- orthorhombic Na2BaSn in Pmmn: r²SCAN V/N 36 Å3/atom
- monoclinic Rb2NbO2(AsO4) in P2_1/m: r²SCAN V/N 17 Å3/atom
- orthorhombic TlGaAs2 in Pmc2_1: r2SCAN+rVV10 V/N 26 Å3/atom
- tetragonal RbHf2N3 in I4/mmm: HSE V/N 16 Å3/atom